* Ge4Bi3SbSe10 in Pm, No. 6: PBEsol mean interatomic distance between antimony and its 6 nearest neighbouring atoms 2.866 Å, mean interatomic distance between bismuth and its 6 nearest neighbouring atoms 2.918 Å
* Bi2Sb2Se3Te3 in C2/m, No. 12: r2SCAN+D3(BJ) mean interatomic distance between antimony and its 6 nearest neighbouring atoms 2.996 Å, mean interatomic distance between bismuth and its 6 nearest neighbouring atoms 3.050 Å
* In6As2SbP3 in Cm, No. 8: PBE mean interatomic distance between antimony and its 6 nearest neighbouring atoms 2.961 Å, mean interatomic distance between phosphorus and its 6 nearest neighbouring atoms 2.817 Å
* Bi2SbAsSeTe5 in Pm, No. 6: PBE+D3(BJ) mean interatomic distance between antimony and its 6 nearest neighbouring atoms 3.034 Å, mean interatomic distance between arsenic and its 6 nearest neighbouring atoms 2.911 Å